DFT results

Within PBEsol, RbTlLaInO4 (P2/m) is found to have an energy of mixing from Rb2LaInO4 and Tl2LaInO4 in the P2/m structure of 0.259 meV/atom.
The Mo_V defect in VW2GeSi5 (I4mm) (1 in 4) was studied in HSE06, where its density of states within about 0.4 eV of the Fermi level equals 0.195 states/eV per atom.